La2Ge (P63/mmc, #194)
functional: DFT (PBEsol)
density of states N(E) averaged over approximately EF ± 0.2 eV: 1.402 states/eV per atom

MnFePt3Ni3 (P4mm, #99)
functional: rSCAN
density of states N(E) averaged over approximately EF ± 0.2 eV: 0.526 states/eV per atom
spin polarization ratio near the Fermi energy: -35.85 %
maximum local spin moment: 3.856 Bohr magnetons

AuCu I
functional: r2SCAN+rVV10
density of states N(E) averaged over approximately EF ± 0.2 eV: 0.291 states/eV per atom
average Fermi velocity: 11.70 10⁵ m/s

RuNi3GeSi3 (R3)
functional: DFT (PBEsol)
density of states N(E) averaged over approximately EF ± 0.2 eV: 0.358 states/eV per atom

ZrTiN2 (P4/mmm)
functional: DFT (LDA)
density of states N(E) averaged over approximately EF ± 0.2 eV: 0.398 states/eV per atom
average Fermi velocity: 7.591 10⁵ m/s

ordered Ba0.5Sr0.5Si2 (I-4m2, #119), +0.75% biaxial strain in the (001) plane
functional: DFT (PBEsol)
density of states N(E) averaged over approximately EF ± 0.2 eV: 0.300 states/eV per atom
ΔE vs. the undeformed cell: 0.872 meV per atom
average in-plane normal stress (+ tensile, − compressive): 0.802 GPa

NiPdSi (F-43m), on the lattice of PtPdSi
functional: SCAN
density of states N(E) averaged over approximately EF ± 0.2 eV: 0.555 states/eV per atom
average Fermi velocity: 5.469 10⁵ m/s
spin polarization ratio near the Fermi energy: 15.60 %
maximum local spin moment: 0.225 Bohr magnetons

VSnS4 (P2/m, #10), +3% biaxial strain in the (100) plane
functional: rVV10
density of states N(E) averaged over approximately EF ± 0.2 eV: 0.508 states/eV per atom
spin polarization ratio near the Fermi energy: 56.77 %
maximum local spin moment: 0.839 Bohr magnetons

Pb4C3Ge (P-4m2, #115), -2% biaxial strain in the (001) plane
functional: r2SCAN+D3(BJ)
density of states N(E) averaged over approximately EF ± 0.2 eV: 0.154 states/eV per atom

Pt3Pd3Sb2 (I-4m2)
functional: revTPSS
remark: doubtful
density of states N(E) averaged over approximately EF ± 0.2 eV: 0.177 states/eV per atom

PbNi3SnS2 (R-3m)
functional: DFT (LDA)
density of states N(E) averaged over approximately EF ± 0.2 eV: 0.522 states/eV per atom

Fe2Co2PtNi3 (P4mm, #99), -3% uniaxial strain along [001]
functional: DFT (PBE)
density of states N(E) averaged over approximately EF ± 0.2 eV: 0.714 states/eV per atom
spin polarization ratio near the Fermi energy: -52.00 %
maximum local spin moment: 2.910 Bohr magnetons
ΔE vs. the undeformed cell: 5.120 meV per atom
applied uniaxial stress (σ > 0 for tension): -4.267 GPa